RuPt (space group P4/mmm, #123) | WC (remark: doubtful: it includes the strain energy of another functional's geometry) | alloy formation energy referenced to the Fm-3m phases of platinum and ruthenium: 15.49 meV per atom
RuPt3 (space group Pm-3m, #221) | WC (remark: doubtful: it includes the strain energy of another functional's geometry) | alloy formation energy referenced to the Fm-3m phases of platinum and ruthenium: 34.07 meV per atom